Calculated properties

We ran HSE06 hybrid DFT on MgY2SnO6 (space group R-3, rhombohedral) and found that its electron effective mass m* is 0.43 m_0.
When ordered In0.4Ga0.6P (space group R3m, rhombohedral) is calculated with r2SCAN meta-GGA, the electron effective mass m* is 0.16 m_0.
We ran GGA-PBEsol on Ca4Po3Te (space group Pm-3m) and found that its electron effective mass m* is 0.33 m_0.
We ran r2SCAN meta-GGA on NaMg2AlSe4 (space group I-42m) and found that its electron effective mass m* is 0.23 m_0.
We ran MS0 on KC2S2 (space group I4/mmm) and found that its electron effective mass m* is 1.72 m_0.
We ran TASK on MgCd2SSe2 (space group P3m1) and found that its electron effective mass m* is 0.25 m_0.
We ran r2SCAN meta-GGA on Tl2H2I3Br (space group Fmm2, orthorhombic) and found that its electron effective mass m* is 0.30 m_0.
When CaTlO6I (space group P312, trigonal) is calculated with GGA-PBEsol, the electron effective mass m* is 0.40 m_0.